DFT results

PBEsol predicts that In₂GaAlSe₆ (C2/c) has a directional harmonic mean hole mass ⟨1/m_h*⟩⁻¹ of 1.161 m_0, a modulus of rigidity (Hill average) of 14.49 GPa, a Hill Young's modulus E_H of 37.13 GPa, a ν_VRH of 0.281 and a longitudinal wave velocity of the polycrystalline aggregate of 3.031 km s⁻¹.